Simulation summary

formula; space group; case; functional; result
FeCoPtNi; Pmmm; +2% [010] uniaxial strain; PET-OMat-S (machine-learned potential); "energy relative to the unstrained cell 2.148 meV/atom; uniaxial stress, positive in tension 2.841 GPa"
Zn6SeS2Te3; P31m; under biaxial strain of +0.8% in the (0001) plane; Stillinger-Weber (force field); "energy relative to the unstrained cell 1.650 meV/atom; mean in-plane stress, positive in tension 1.357 GPa"